Computed values

When a neutral Se interstitial in ZrSSe [P63mc] (24-atom cell) is calculated with rev-vdW-DF2, the electronic DOS in a window of about ±0.4 eV centered on the Fermi energy is 0.340 states/eV per atom.
We ran PBE+D3(BJ) on a sheet of delta-GaSe [P63mc] (1 layer) and found that its electron affinity (EA) is 3.80 eV. In the lab, GaSe (phase not stated) shows an electron affinity of 3.35 eV.
When Pb substituting for Na in NaLiTaNbO6 [R3] (1 in 4) is calculated with DFT (PBEsol) (remark: doubtful: it includes the strain energy of another functional's geometry), the substitutional energy is 2.92 eV.
We ran DFT (r2SCAN) on the (10-10) surface of wurtzite GaSb [P63mc] (7.5 Å film) and found that its electron affinity (EA) is 4.00 eV. In the lab, GaSb (zinc blende, F-43m) shows an electron affinity of 4.06 eV.